Computed values

At the r²SCAN level, Ca2RhCuIn [Imm2] shows an electric field gradient (EFG) V_zz at copper nuclei of 5.59 ×10²¹ V/m², an asymmetry parameter of the electric field gradient at Cu of 0.92, an absolute value of the nuclear quadrupole coupling constant of copper of 29.7 MHz, a frequency of the uppermost Cu NQR line of 16.8 MHz, an electric field gradient (EFG) V_zz at indium nuclei of 16.1 ×10²¹ V/m² and an asymmetry parameter of the electric field gradient at In of 0.39. At the r²SCAN level, AgGaCr4Se8 [F-43m] shows an electric field gradient (EFG) V_zz at silver nuclei of 0.00 ×10²¹ V/m², an electric field gradient (EFG) V_zz at gallium nuclei of 0.00 ×10²¹ V/m², an electric field gradient (EFG) V_zz at chromium nuclei of -0.94 ×10²¹ V/m², an asymmetry parameter of the electric field gradient at Cr of 0.00, an absolute value of the nuclear quadrupole coupling constant of chromium of 3.42 MHz and a frequency of the uppermost Cr NQR line of 1.71 MHz. At the r²SCAN+rVV10 level, HgGe₂I₄ [#166] shows an electric field gradient (EFG) V_zz at germanium nuclei of 0.47 ×10²¹ V/m², an asymmetry parameter of the electric field gradient at Ge of 0.00, an absolute value of the nuclear quadrupole coupling constant of germanium of 2.22 MHz and a frequency of the uppermost Ge NQR line of 0.370 MHz. According to r²SCAN, Ta₄GaP [#124] has an electric field gradient (EFG) V_zz at tantalum nuclei of 11.2 ×10²¹ V/m², an asymmetry parameter of the electric field gradient at Ta of 0.75, an absolute value of the nuclear quadrupole coupling constant of tantalum of 859 MHz, a frequency of the uppermost Ta NQR line of 173 MHz, an electric field gradient (EFG) V_zz at gallium nuclei of 7.14 ×10²¹ V/m² and an asymmetry parameter of the electric field gradient at Ga of 0.00. According to r²SCAN, Li3Ce3MnSe8 [R-3m] has an electric field gradient (EFG) V_zz at lithium nuclei of 0.03 ×10²¹ V/m², an electric field gradient (EFG) V_zz at manganese nuclei of -0.45 ×10²¹ V/m², an asymmetry parameter of the electric field gradient at Mn of 0.00, an absolute value of the nuclear quadrupole coupling constant of manganese of 3.61 MHz and a frequency of the uppermost Mn NQR line of 1.08 MHz. At the r²SCAN+U level, NaAc₄Co₃O₁₂ [#204] shows an electric field gradient (EFG) V_zz at sodium nuclei of 0.00 ×10²¹ V/m², an electric field gradient (EFG) V_zz at cobalt nuclei of -14.6 ×10²¹ V/m², an asymmetry parameter of the electric field gradient at Co of 0.79, an absolute value of the nuclear quadrupole coupling constant of cobalt of 148 MHz, a frequency of the uppermost Co NQR line of 29.6 MHz and an electric field gradient (EFG) V_zz at actinium nuclei of 3.46 ×10²¹ V/m². At the r²SCAN+rVV10 level, C12H10Br2N2Zn [P-1] shows an electric field gradient (EFG) V_zz at zinc nuclei of -3.66 ×10²¹ V/m², an asymmetry parameter of the electric field gradient at Zn of 1, an absolute value of the nuclear quadrupole coupling constant of zinc of 10.8 MHz and a frequency of the uppermost Zn NQR line of 2.86 MHz. According to r²SCAN, Ti₃V₂B₆ [#65] has an electric field gradient (EFG) V_zz at vanadium nuclei of 2.31 ×10²¹ V/m², an asymmetry parameter of the electric field gradient at V of 0.17, an absolute value of the nuclear quadrupole coupling constant of vanadium of 2.90 MHz and a frequency of the uppermost V NQR line of 0.619 MHz.